## tetragonal germanium oxide, (N_O + N_O) complex, charge -1, spin 1/2, about C1 symmetry, nucleus: Ge with 2 N at 1.83 to 1.91 Å and 4 O at 1.89 to 2.00 Å, 1.91 Å from the atom with the most spin
HSE results
nuclear quadrupole coupling constant C_Q of ⁷³Ge: -33.5 MHz
asymmetry parameter η: 0.44
local spin population from Voronoi analysis: -0.010 electrons
local s-channel spin population (PAW-sphere projection): -0.005 electrons
l = 1 component of the spin population in the atom's PAW sphere: -0.011 electrons
atomic d spin population ρ_d (PAW sphere): 0.001 electrons

## Al3O3N glass, reaction Al-N + HCl → Al-Cl + H-N of one molecule with one Al-N bond, single typical site, bond length 1.89 Å, target Al coordination: 2 O and 2 N, leaving N coordination: 4 Al, angles to the bond at N: 95°, 105°, 127°
r²SCAN+rVV10 results
remark: this method missed its lab check on reaction energies; a learned potential made the glass; other bonds change too; the search is unsure in glasses with a metal; the molecule falls apart with no barrier
Δ_rE relative to the infinitely separated molecule and glass, negative if exoergic: 1.87 eV

## amorphous In-Ga-Zn oxide (In:Ga:Zn = 4:1:1), In atom (bonded to 6 O and 1 H; to 7 O without the defect; 2.06 Å from the defect) at an O vacancy holding two H (charge 0; as two H on metals; the missing O was bonded to 3 In and 1 Zn; nearest metals In at 2.2 Å, Zn at 2.2 Å, In at 2.3 Å, In at 2.5 Å and Ga at 3.2 Å)
LAK on r²SCAN geometries results
remark: such values missed their lab check, which had only other elements; a learned potential made the glass; the sign means little, as η is near 1
C_Q(¹¹⁵In): -177 MHz

## P diffusion along the coincidence interface of Cu(111) with bcc Ta(110), 14:10 surface unit cells, twist angle 10.2°, in-plane strain in Ta of 3.1% and -2.7%
r²SCAN results
remark: this method missed its lab check; an idealized interface
activation energy Q for diffusion parallel to [-101], incl. any defect formation: 1.38 eV
activation energy Q for diffusion parallel to [1-21], incl. any defect formation: 1.38 eV
activation energy difference relative to bulk diffusion, along the easiest direction: -0.12 eV
lowest grain-boundary diffusion activation energy relative to bulk, including the segregation energy: -0.92 eV

## V_O in a-In-Mg-Zn-O (In:Mg:Zn = 3:1:2), Fermi level at the conduction band edge, relative to ½O2
DD-PBE0 results
remark: a learned potential made the glass; not checked against measurements; some of its traps are shallow in r2SCAN, and may ionise in a larger cell
σ of the defect formation energy E^f over all sampled sites for q = 0: 0.44 eV

## amorphous SiO2 with 4.1 OH per nm², band of the symmetric Si-O stretch of OH bonded to Si (one mode per cell) at the reacting site after the step O-H* + SiMe3Cl → O-SiMe3* + HCl, 1.5 nm² cell
GGA-PBEsol results
remark: not checked against measurements; one small patch, and a learned potential made the glass; the product may have lower forms
integrated IR absorption intensity per cell, polarised along the surface normal: 0.3 km/mol

## wurtzite CdSe (P6₃mc) in which 1.39% of the Se sites hold I, a dopant density of 2.4×10²⁰ cm⁻³, regular array of uncharged dopant atoms, r2SCAN+rVV10-optimized cell of the undoped host, spin-orbit effects omitted
TASK on r²SCAN geometries results
remark: not checked against measurements
free-electron count per dopant: 1

## amorphous oxide of In and Ga in the atomic ratio 3:1, O atom (bonded to 2 In and 1 Ga at 1.82 to 2.12 Å), defect-free quenched configuration #6
r²SCAN results
remark: such values missed their lab check; a learned potential made the glass
¹⁷O QCC (C_Q): 2.76 MHz
electric field gradient asymmetry parameter: 0.33

## diamond (carbon), (Ge_C + N_C) complex, charge 0, spin 1/2, about Cs symmetry, nucleus: C with 3 C at 1.49 Å, with the most spin
HSE results
isotropic HFCC for ¹³C: 181 MHz
¹³C anisotropic hyperfine parameter b (A∥ = a + 2b): 68.4 MHz
local spin population from Voronoi analysis: 0.574 electrons
local s-channel spin population (PAW-sphere projection): 0.037 electrons
l = 1 component of the spin population in the atom's PAW sphere: 0.372 electrons

## hydroxylated (0001) slab of wurtzite ZnO (bridging OH: 5.6 nm⁻²), Si atom (bonded to 2 N and 2 C, and to O of the surface) of intact adsorbed SiMe2(NMe2)2, at a coverage of 0.92/nm²
r²SCAN+rVV10 results
remark: the slab has an unscreened polarization field; a bond of the surface opens
minimum Si–N bond length: 1.88 Å
length of the longest silicon–nitrogen bond: 1.89 Å
minimum Si–C bond length: 1.92 Å
length of the longest silicon–carbon bond: 1.95 Å
distance from adsorbate Si to the bonded surface O atom: 1.85 Å
height above the topmost non-hydrogen atom of the adsorbate-free surface: 1.7 Å

## cubic CoAl (cobalt monoaluminide) (Pm-3m), randomly distributed C interstitials, concentration of 2.8 per 100 lattice sites, magnetic moments initialized parallel
LDA on PBEsol geometries results
average local moment magnitude: 0.03 μB
maximum absolute atomic magnetic moment: 0.42 μB

## monoclinic InGaZnO4 (indium gallium zinc oxide) (P2/m), (Hf_In + Vac_Ga) complex, cation-ordered structure, In site coordinated by 6 O, average distance 2.19 Å, total magnetic moment 2 μB for q = 0 and 1 μB for q = -1
HSE results
remark: one charge is never the lowest (negative U); such energies were too low in their lab check
vertical luminescence energy for conduction-band electron capture, initial defect charge 0: 0.73 eV
vertical defect-to-conduction-band transition energy, initial charge -1: 2.74 eV
vertical transition energy for radiative hole capture, initial charge state -1: 0.28 eV
vertical photoionization energy for hole emission from charge state 0: 2.29 eV

## Sn_6 cluster on a 1T-PtSe2 monolayer, most stable structure that is 3D or stands on the surface
r²SCAN+rVV10 results
minimum Sn–Sn distance within the cluster: 2.87 Å
shortest adsorbate–Se(surface) distance: 2.97 Å
q_B(cluster): 0.41 e
net Hirshfeld spin moment of the cluster: 0.0 μB
E_adh (vs. isolated cluster at its as-adsorbed geometry, positive if bound): 1.07 eV

## SiO2 on 4H-SiC(11-20), Si atom (bonded to 4 C at 1.87 to 1.95 Å; 3.0 Å from the defect's centre; 3.8 Å into the 4H-SiC from the interface) at a Si vacancy (charge -1; spin moment 1 μB; 2.2 Å into the 4H-SiC from the interface) in a stack
HSE results
remark: one small model of the interface; includes a wider rearrangement of the stack; atoms move off their sites
q_IAO(Si) in the ground state: 1.04 e

## clean Al(111), ordered monolayer of the phosphonic acid C6H7O3P (R-PO(OH)2 → RPO3* + H2, R = phenyl), 4.84 molecules/nm², 2 per cell
BEEF-vdW on rev-vdW-DF2 geometries results
remark: not checked against measurements
substrate workfunction (WF) before SAM deposition: 4.29 eV

## amorphous InGaZnO_x (In/Ga/Zn molar ratio 2/3/1), O atom (bonded to 1 In and 2 Ga; 3.42 Å from the defect) at interstitial H (charge +1; as a hydroxyl; nearest metals Ga at 2.5 Å, Ga at 2.6 Å, Ga at 2.6 Å, Zn at 2.7 Å and In at 2.8 Å)
LAK on r²SCAN geometries results
remark: such values missed their lab check; a learned potential made the glass
¹⁷O QCC (C_Q): 4.20 MHz